## amorphous gallium-zinc oxide (5:1 Ga:Zn), Ga atom (neighbours O at 1.81, 1.87, 1.90 and 1.92 Å; nearest metal Ga at 3.08 Å; 4.01 Å from the defect) at an O vacancy (charge +1; the missing O was bonded to 3 Ga; nearest metals Ga at 1.8 Å, Ga at 1.9 Å, Ga at 2.9 Å, Zn at 3.7 Å and Ga at 3.7 Å)
LAK on r2SCAN geometries results
remark: not checked against measurements; a learned potential made the glass; the isotropic part lacks core polarization; this form is never the stable one in HSE06
isotropic ⁶⁹Ga hyperfine coupling: 245 MHz
principal ⁶⁹Ga hyperfine value (smallest in size): 238 MHz
principal ⁶⁹Ga hyperfine value (middle in size): 238 MHz
principal ⁶⁹Ga hyperfine value (largest in size): 258 MHz

## amorphous gallium-zinc oxide (1:1 Ga:Zn), Ga atom (neighbours O at 1.80, 1.83 and 1.84 Å; nearest metal Ga at 2.60 Å; 1.94 Å from the defect) at an O vacancy (charge +1; the missing O was bonded to 3 Ga; nearest metals Ga at 1.6 Å, Ga at 1.9 Å, Ga at 2.7 Å, Zn at 3.2 Å and Zn at 3.2 Å)
HSE06 on r2SCAN geometries results
remark: not checked against measurements; a learned potential made the glass; this method's Ga and In couplings were 30 to 70% too small in two measured radicals; the isotropic part lacks core polarization; this form is never the stable one in HSE06
isotropic ⁶⁹Ga hyperfine coupling: 729 MHz
principal ⁶⁹Ga hyperfine value (smallest in size): 668 MHz
principal ⁶⁹Ga hyperfine value (middle in size): 669 MHz
principal ⁶⁹Ga hyperfine value (largest in size): 849 MHz

## a-InGaZnO₄ (low density, 5.53 g/cc), Ga atom (neighbours O at 1.82, 1.86 and 1.86 Å; H at 1.58 Å; nearest metal Zn at 3.13 Å; 1.58 Å from the defect) at an O vacancy holding one H (charge 0; as H on metal; the missing O was bonded to 1 In and 2 Ga; nearest metals Ga at 1.7 Å, In at 2.3 Å, Ga at 2.5 Å, Ga at 3.5 Å and Zn at 3.6 Å)
LAK on r2SCAN geometries results
remark: not checked against measurements; a learned potential made the glass; it may ionize in a larger cell; the isotropic part lacks core polarization; this form is never the stable one in HSE06
isotropic ⁶⁹Ga hyperfine coupling: 97.0 MHz
principal ⁶⁹Ga hyperfine value (smallest in size): 90.0 MHz
principal ⁶⁹Ga hyperfine value (middle in size): 91.0 MHz
principal ⁶⁹Ga hyperfine value (largest in size): 110 MHz

## glassy Ga₂O₃, Ga atom (neighbours O at 1.84, 1.90, 1.93 and 2.03 Å; nearest metal Ga at 3.11 Å; 1.94 Å from the defect) at an O vacancy holding one H (charge 0; as H on metal; the missing O was bonded to 3 Ga; nearest metals Ga at 1.8 Å, Ga at 1.8 Å, Ga at 1.9 Å, Ga at 3.1 Å and Ga at 3.7 Å)
HSE06 on r2SCAN geometries results
remark: not checked against measurements; a learned potential made the glass; this method's Ga and In couplings were 30 to 70% too small in two measured radicals; the isotropic part lacks core polarization; this form is never the stable one in HSE06
isotropic ⁶⁹Ga hyperfine coupling: 50.6 MHz
principal ⁶⁹Ga hyperfine value (smallest in size): 47.8 MHz
principal ⁶⁹Ga hyperfine value (middle in size): 48.2 MHz
principal ⁶⁹Ga hyperfine value (largest in size): 55.8 MHz